DFT results

Q: What does rev-vdW-DF2 give for cyclo[C(CH(CH2)(CH3))CHCC(CH3)(O)CHCH] adsorbed on Ru(10-15)?
A: The shortest C–Ru bond length between adsorbate and surface is 2.06 Å, the shortest O–Ru bond length between adsorbate and surface is 2.04 Å, the maximum C-C bond length within the adsorbate is 1.54 Å and the intramolecular C–O bond length of the adsorbed species is 1.45 Å.